Mg2Sc3MnS8 (R-3m), Bi(Mg) center, 1 in 4 / LDA (remark: doubtful: it includes the strain energy of another functional's geometry) / energy of substitution: 3.05 eV
Ti4W4C5 (R3m), Zr(Ti) center (3-fold site), 1 in 8 / PBEsol / energy of substitution: 0.31 eV
TaCo4Ag (F-43m), Au(Ag) center, 1 in 4 / PET-OMat-S (machine-learned potential) / energy of substitution: -0.62 eV
RbAuTe (P6_3/mmc), Sb(Te) center, 1 in 8 / r²SCAN / energy of substitution: 0.88 eV
TiSn3S6Se2 (R-3m), Te(Se) center, 1 in 4 / MACE-MPA-0+D3(BJ) (machine-learned potential) / energy of substitution: 0.58 eV
Ge6Si5C (Pm), As(Si) center (site 2 of 5), 1 in 10 / HSE06 / energy of substitution: 0.31 eV
NbSiSe (P4/nmm), As substituting for Si, 1 in 8 / HSE06+D3(BJ) / energy of substitution: 0.76 eV
Cd6ZnS4Se3 (R3m), P substituting for S (site 3 of 4), 1 in 12 / r²SCAN / energy of substitution: 2.58 eV
Mo12PtGe3 (Pmmm), Ga(Ge) center (site 2 of 2), 1 in 6 / HSE06 / energy of substitution: 0.00 eV
Re3MoO12 (Pmmm), vanadium on the Re site (site 1 of 2), 1 in 6 / r²SCAN (remark: doubtful) / energy of substitution: -2.29 eV
Cu3SbSe4 (P-43m), P substituting for Se, 1 in 16 / r²SCAN / energy of substitution: 0.67 eV
Si7C3 (Cm), Bi substituting for Si (site 4 of 7), 1 in 21 / PBEsol / energy of substitution: 1.91 eV